1. Zn_Se in free-standing monolayer 2H-WSe$_2$: r2SCAN+rVV10 (remark: a lower bound, as the guest's own compounds aren't counted; not checked against measurements) formation energy when neutral (W-rich, with Zn from hcp Zn) 2.89 eV, formation energy when neutral (Se-rich, with Zn from hcp Zn) 3.70 eV
2. an adatom of I on free-standing monolayer 2H-MoTe2: DFT-HSE06 (remark: not checked against measurements) formation energy when neutral (from solid I) 0.55 eV
3. Al_W-V_S defect pair in a free-standing 2H-WS$_2$ monolayer: DFT-HSE06 (remark: a lower bound, as the guest's own compounds aren't counted; not checked against measurements) formation energy when neutral (W-rich, with Al from fcc Al) 3.74 eV, formation energy when neutral (S-rich, with Al from fcc Al) 2.36 eV
4. Zn on S's site in free-standing monolayer 2H-MoS2: rev-vdW-DF2 (remark: not checked against measurements) formation energy when neutral (from hcp Zn and α-S) 3.43 eV